Simulation summary

formula  space group  case  theory  remark  result
the gas-phase reaction Al(NMe2)3 + H2S → Al(NMe2)2(SH) + HNMe2  -  -  transition-state theory on ωB97M-V//PBE0-D3(BJ)  not checked against measurements; the reactants first form a complex; the barrier from the reactants' complex may be much higher  log10 of the rate per molecule in s⁻¹ under 100 Pa of the co-reactant (200 °C) 3.3; log10 of the rate per molecule in s⁻¹ under 100 Pa of the co-reactant (300 °C) 3.2; log10 of the rate per molecule in s⁻¹ under 100 Pa of the co-reactant (400 °C) 3.1
perovskite-type SrTiO3/SrHfO3 superlattice with (001) interfaces  -  1 and 1 cation planes in turn, stress-free, space group Pc, pseudocubic axes a ≤ b  PBEsol  not checked against measurements; its symmetry isn't settled  lattice constant a 3.988 Å; lattice constant b 3.988 Å; lattice constant c 3.989 Å; volume per formula unit 63.46 Å³; mean bond angle at the anions that join octahedra 162.9 degrees; largest deviation of a cell angle from 90° 0.1 degrees
dissociative electron ionisation of isolated Ta(OH)2 (products: Ta(OH), OH⁺, 2 e⁻)  -  -  r2SCAN-D4//ωB97X-D3(BJ)  not checked against measurements; a ground state's spin is unsure  thermochemical threshold energy at 0 K 19.05 eV
Ir adatom on a free-standing 1H-MoSe2 monolayer containing a single top-layer Se vacancy  -  as adsorbed, incident from above, supercell with 80 atoms in the sheet  HSE06+rVV10 on r2SCAN+rVV10 geometries  -  highest filled level relative to the vacuum (on the atom's side) -5.54 eV; lowest empty level relative to the vacuum (on the atom's side) -4.40 eV
InGaZnO4 (indium gallium zinc oxide)  P2/m, monoclinic  rhodium substituting for gallium, ordered-cation model, N↑ − N↓ equivalent to 0 μB at q = +2 and 1 μB at q = +1  HSE06  -  mass-weighted displacement ΔQ between the charge states (+2/+1) 2.58 amu^½ Å; largest displacement of an atom between the charge states (+2/+1) 0.17 Å
gas-phase dissociation In(allyl)Me → InMe + allyl  -  -  B2GP-PLYP-D3(BJ)//ωB97X-D3(BJ)  not checked against measurements  bond dissociation energy at 0 K 0.52 eV
a-InZnO (In:Zn = 1:3)  -  In atom (neighbours O at 2.15, 2.20, 2.23, 2.31, 2.31 and 2.42 Å; nearest metal Zn at 2.99 Å; 2.22 Å from the defect) at an O vacancy (charge +1; the missing O was bonded to 1 In and 3 Zn; nearest metals Zn at 1.9 Å, Zn at 2.0 Å, Zn at 2.1 Å, In at 2.2 Å and Zn at 3.1 Å)  HSE06 on r2SCAN geometries  a learned potential made the glass; it may ionize in a larger cell; this form is never the stable one in HSE06  net s spin on the atom (in its PAW sphere) 0.013 electrons; net p spin on the atom (in its PAW sphere) 0.012 electrons; net d spin on the atom (in its PAW sphere) 0.006 electrons
amorphous SiO2 surface with an OH density of 4.1 nm⁻²  -  reaction C2H3O2* + NH3 → AcOH + NH2* at a full inhibitor layer of acetic acid (bound by AcOH + OH* → C2H3O2* + H2O; 3.4 per nm²), lateral cell area: 1.45 nm²  r2SCAN+rVV10  this method missed its lab check on layers' densities and losses; a higher saddle may lie on the way; one patch of a glass that a learned potential made; the slab has a lower form  activation barrier (from the adsorbed state) 0.77 eV; transition-state energy (relative to the separated reactants) 0.24 eV
interstitial H near the Si3N4/Al0.25Ga0.75N interfaces on both polar faces  -  1.4 Å into the amorphous Si3N4 from interface 1, the metal face, (0001), of Al0.25Ga0.75N against Si3N4, bonded to 1 N at charge +1, bonded to 1 Si at charge -1, Fermi level at the VBM of Al0.25Ga0.75N, against H2 molecules  HSE06  one site in one model; the H stays a proton, with its electrons on the stack's own atoms; not checked against measurements  formation energy (charge 0) 1.12 eV
a-InZnO (In:Zn = 1:5)  -  Zn atom (bonded to 4 O at 1.91 to 2.01 Å) (the higher in coupling of 2 such), quenched, defect-free, sample ID 2  LAK on r2SCAN geometries  such values missed their lab check; a learned potential made the glass  quadrupole coupling C_Q of ⁶⁷Zn 15.5 MHz
AcBbA BcCaB → AcBbA CaAbC sliding pathway of bilayer α-In2Se3 with its four-coordinate sides face to face  -  under a normal load of 1 GPa, stacking sequence read from the bottom, uppercase = anion  rev-vdW-DF2  not checked against measurements; a layer's own planes slip at some shifts, so it may keep its form only by symmetry  lattice constant (fixed at the lone layer's) 4.057 Å; change in the electrostatic potential step (vacuum above minus below) 28.7 mV; switchable 2D polarization (half the magnitude of the change in the vertical dipole per area) 0.127 pC/m
PdBi  P6_3/mmc, hexagonal  -  RPBE + Boltzmann transport  the same calculation in r2SCAN missed its lab check  electron mean free path at 295 K, as ρλ over the phonon-limited resistivity (along a) 8.12 nm; electron mean free path at 295 K, as ρλ over the phonon-limited resistivity (along c) 7.46 nm; current-weighted electron mean free path at 295 K (along a) 8.50 nm; current-weighted electron mean free path at 295 K (along c) 8.70 nm